Simulation summary

compound	symmetry	functional	BaCuAs–BaAuAs mixing energy (P63/mmc endmembers as reference) [meV atom⁻¹]
Ba4CuAu3As4	Imm2, orthorhombic	r2SCAN	5.301